## tetragonal magnesium acetylide (space group I4/mmm)
HSE06@PBE results
calculated smallest direct gap: 4.689 eV

## tetragonal ZrTiFe2Ir2Si2 (space group P-4m2)
PET-OMat-S (machine-learned potential) results
E_form: -0.62 eV per atom

## tetragonal Mn8Ge (space group I4/mmm)
SevenNet-0 (machine-learned potential) results
volume per atom: 11.3 Å3/atom

## zeta′-Au5Sn, -4.5% equibiaxial strain in (11-20), other strain components zero
r2SCAN results
average nearest-neighbor distance: 2.824 Å
minimum first-shell distance around Sn: 2.828 Å
maximum first-shell bond length around tin: 2.945 Å

## Fe8GaC4 (space group I4/m)
MACE-MPA-0 (machine-learned potential) results
E_form: 0.07 eV per atom

## trigonal RbTlZn2As2 (space group P-3m1), same cell size and shape as RbTlZn2Sb2
PET-OMat-S (machine-learned potential) results
elastic constant C44: 10.14 GPa
Poisson's ratio (Voigt–Reuss–Hill average): 0.105
longitudinal sound speed in the polycrystalline material: 2.498 km s⁻¹
vt (polycrystal): 1.659 km s⁻¹
elastic-constant Debye temperature TD: 168.8 K

## monoclinic TiTa3C4 (space group C2/m)
r2SCAN results
volume per atom: 10.9 Å3/atom

## Al3SiCP2N (space group P1)
r2SCAN results
E_form: -0.52 eV per atom